* Zn₂CaP₂ in P3̄m1: HSE06+D3 (remark: without LO-TO splitting) highest Γ-point phonon frequency 319 cm⁻¹
* α-lithium gallate: r²SCAN (remark: without LO-TO splitting) highest Γ-point phonon frequency 593 cm⁻¹